First-principles data

CrPRu (Pnma, no. 62) by SevenNet-l3i5 (machine-learned potential) → lowest zone-center optical phonon frequency (negative if imaginary) 66.83 1/cm
AsFe3 (Pm-3m, no. 221) by PBEsol+DMFT → largest screened d-shell local moment in the paramagnetic phase 1.907 Bohr magnetons, highest instantaneous on-site magnetic moment of the d electrons 2.402 Bohr magnetons, quasiparticle mass renormalization 5.339
BLaPd3 (Pm-3m, no. 221), same cell size and shape as YbPd3B by AM05 → density of states N(E) averaged over approximately EF ± 0.2 eV 0.880 states/eV per atom
CuO6Pb2Re (Fm-3m, no. 225) by PET-OMat-S (machine-learned potential) (remark: without LO-TO splitting) → top zone-centre optical mode 726 1/cm
BiO6Ru2 (P-31m, no. 162), +3% equibiaxial strain in (0001) by OFR2 (remark: doubtful: the average over energy may be far from the value at the Fermi level itself, and can even change the other way) → density of states N(E) averaged over approximately EF ± 0.2 eV 0.748 states/eV per atom
Co6CuTa (P4/mmm, no. 123), uniaxial strain ε = +1% along [001] by r2SCAN → density of states N(E) averaged over approximately EF ± 0.2 eV 0.677 states/eV per atom, electron spin polarization in an energy window around EF -84.38 %, maximum site-projected spin moment 1.805 Bohr magnetons
Cu5Al4 (I4/mmm), -1% uniaxial strain along [100] by EAM (force field) → strain-induced change in total energy 0.735 meV per atom, uniaxial stress (tension positive) -1.882 GPa
Al2C2CrZr3 (P3m1, no. 156) by BEEF-vdW → magnetization M 0.2 μB/atom
S5Te3V3Zr (P3m1, no. 156) by rev-vdW-DF2 (remark: doubtful) → V/N 21 Å^3/atom
Ni2Te (Cmcm, no. 63), same cell size and shape as Ni2Se by r²SCAN+rVV10 → density of states N(E) averaged over approximately EF ± 0.2 eV 0.938 states/eV per atom
NiTa3V2 (Cmmm, no. 65) by vdW-DF → density of states N(E) averaged over approximately EF ± 0.2 eV 1.146 states/eV per atom
Ag8CuSn3 (P3m1) by r2SCAN (remark: doubtful) → density of states N(E) averaged over approximately EF ± 0.4 eV 0.343 states/eV per atom